First-principles data

According to r²SCAN+U, LiMnO(SO₄) (space group P1̄) (element: Li) has a binding energy averaged over all Li atoms in the crystal of 4.63 eV/atom, an average open-circuit voltage (OCV) for full lithium removal of 4.63 V, a Li-induced volumetric strain with respect to the empty framework of 5.9 % and a V_avg for complete Li removal of 4.63 V.